hcp Cu, (11-20) in-plane biaxial strain of +1.2% / GFN1-xTB (tight binding) / min. optical phonon freq. at Γ (imag. as negative) 60.77 cm-1
BiAgAuPd in No. 166, external pressure of 20 GPa / PET-MAD-S 1.6 (machine-learned potential) / V/N 16.9 Å3/atom
CdMgPI in No. 156, (0001) in-plane biaxial strain of -0.5% / PET-OMAD-S+D3(BJ) (machine-learned potential) / E$_{strained}$ − E$_{unstrained}$ 0.489 meV per atom / half-trace of the in-plane stress tensor (compression negative) -0.550 GPa
InAlAs2 in P3m1, +2.4% uniaxial strain along [0001] / PBEsol / E$_{strained}$ − E$_{unstrained}$ 5.095 meV per atom / applied uniaxial stress (σ > 0 for tension) 2.680 GPa
Cr3Si-type AlNb$_3$, +0.5% strain applied along the [110] axis / PBE (remark: doubtful: the cells may differ in a second way, such as a distortion that only some of them made, so their differences needn't come from the stated change) / V/N 17.5 Å3/atom
NiPS3, sheet / revPBE (remark: not the ground state) / IP 5.32 eV
CaBaF$_2$Cl$_2$ in No. 99, ε = +1.6% along [001], all other strain components zero / SevenNet-0 (machine-learned potential) / E$_{strained}$ − E$_{unstrained}$ 0.928 meV per atom / applied uniaxial stress (σ > 0 for tension) 0.856 GPa
HfSiC$_2$ in No. 160 / PBE (remark: doubtful) / m$_e$* 0.63 m₀
InCd in No. 187 / LDA (remark: doubtful) / mean Fermi velocity ⟨v$_F$⟩ 13.63 10⁵ m/s
InGa2AlO6 in Cm, +0.8% biaxial strain in the (001) plane / PBEsol / m$_e$* 0.25 m₀
monoclinic WO3 in P21/c / TPSS / computed energy band gap 1.71 eV [experiment: band gap = 2.7 eV (indirect)]
Cr$_2$CN in No. 123, external pressure of 8 GPa / SevenNet-0 (machine-learned potential) / V/N 8.3 Å3/atom
B2 AuLu in No. 221, in the YAu lattice / PBEsol / mean nearest-neighbor separation 3.074 angstrom / mean distance d$_{avg}$ of the 8 nearest atoms from the Lu site 3.074 angstrom
ordered ZnSe$_{0.5}$Te$_{0.5}$ in No. 156 / Stillinger-Weber (force field) / V/N 25.6 Å3/atom
V$_2$Hf$_2$S$_3$Se$_5$, 2D form / PBEsol / formation energy per atom -1.06 eV atom⁻¹
In$_6$P$_3$As$_2$Sb in No. 115 / PBEsol / formation energy per atom -0.15 eV atom⁻¹
BeZnO2 in P3m1, -1.5% uniaxial strain along [1-100] / PBE0@PBE / computed energy band gap 4.66 eV
Sn$_2$Cu$_3$Ni$_3$ in No. 25, (001) in-plane biaxial strain of -0.5% / PBE / computed energy band gap 0.00 eV
W$_3$Nb$_2$Ta in No. 1 / LDA (remark: doubtful: it includes the strain energy of another functional's geometry) / formation energy per atom -0.06 eV atom⁻¹
CdNa in No. 59 / MACE-MPA-0 (machine-learned potential) (remark: doubtful: it relaxed to a cell whose proportions differ from the given one's by over 8%) / V/N 26.5 Å3/atom
InB3O6 in C2 / MACE-MPA-0 (machine-learned potential) (remark: without LO-TO splitting) / highest Γ-point phonon frequency 1423 cm-1
BiMn$_3$Tl$_2$O$_8$ in No. 166 / PBE+U / formation energy per atom -1.57 eV atom⁻¹
Ti2IrPtSi4 in Pm, +1.5% shear strain between [010] and [100] / PBEsol / computed energy band gap 0.00 eV
AlAgCo in No. 156, (0001) in-plane biaxial strain of +1.6% / r2SCAN / net magnetization 0.52 μB per atom